First-principles data

Within ωB97M-V//ωB97X-D3(BJ), the gas-phase protolysis WH2Cp2 + HCOOH → WH2(HCOO)Cp + CpH (remark: this method missed its lab check on activation energies; the saddle lies below the separated products) is found to have an enthalpic barrier at 298 K from infinitely separated reactants along the singlet reaction path of 134.7 kJ/mol.

the gas-phase reaction SbH2(NEtMe) → SbH2(NHMe) + C2H4 was studied in ωB97M-V//PBE0-D3(BJ) (remark: not checked against measurements), where its one-step enthalpic barrier at 298 K equals 265.9 kJ/mol, its ΔG^‡ for one step at 298 K, 1 bar equals 266 kJ/mol, its ΔG^‡ for one step at 500 K, 1 bar equals 266 kJ/mol and its ΔG^‡ for one step at 700 K, 1 bar equals 266 kJ/mol.

the gas-phase reaction Ga(iPr)3 + H2O → Ga(iPr)2(OH) + C3H8 was studied in ωB97M-V//PBE0-D3(BJ) (remark: not checked against measurements; the barrier from the reactants' complex may be much higher), where its HTS − ΣH(separated reactants) at 298 K, one step equals 38.7 kJ/mol, its apparent Gibbs free energy barrier of the single step at 298 K and 1 bar, relative to infinitely separated reactants equals 85 kJ/mol, its apparent Gibbs free energy barrier of the single step at 500 K and 1 bar, relative to infinitely separated reactants equals 116 kJ/mol and its apparent Gibbs free energy barrier of the single step at 700 K and 1 bar, relative to infinitely separated reactants equals 146 kJ/mol.

Within PBE0-D3(BJ)//ωB97X-D3(BJ), the gas-phase protolysis SiH(CH3)3 + N2H4 → Si(CH3)3(NHNH2) + H2 (remark: the same calculation in ωB97M-V missed its lab check on activation energies) is found to have an enthalpic barrier at 298 K from infinitely separated reactants along the singlet reaction path of 151.5 kJ/mol.

Within PBE0-D3(BJ), the gas-phase reaction SiF3(NMe2) → SiHF3 + MeN=CH2 (remark: not checked against measurements) is found to have a one-step enthalpic barrier at 298 K of 320.3 kJ/mol and an activation entropy ΔS‡ at T = 298 K and p = 1 bar for a single step of 1 J/(mol K).

Within ωB97M(2)//PBE0-D3(BJ), the gas-phase reaction SeEt2 + HF → SeEtF + C2H6 (remark: not checked against measurements; the barrier from the reactants' complex may be much higher) is found to have a HTS − ΣH(separated reactants) at 298 K, one step of 303.8 kJ/mol.

Within ωB97M-V//PBE0-D3(BJ), the gas-phase reaction SiH3Me + HF → SiH3F + CH4 (remark: not checked against measurements; the barrier from the reactants' complex may be much higher) is found to have a HTS − ΣH(separated reactants) at 298 K, one step of 144.8 kJ/mol, an apparent Gibbs free energy barrier of the single step at 298 K and 1 bar, relative to infinitely separated reactants of 185 kJ/mol, an apparent Gibbs free energy barrier of the single step at 500 K and 1 bar, relative to infinitely separated reactants of 213 kJ/mol and an apparent Gibbs free energy barrier of the single step at 700 K and 1 bar, relative to infinitely separated reactants of 241 kJ/mol.

Within r2SCAN-D4//PBE0-D3(BJ), the gas-phase reaction RuCp2 + NH3 → RuCp(NH2) + CpH (remark: not checked against measurements; the saddle lies below the separated products; the barrier from the reactants' complex may be much higher) is found to have a HTS − ΣH(separated reactants) at 298 K, one step of 195.1 kJ/mol.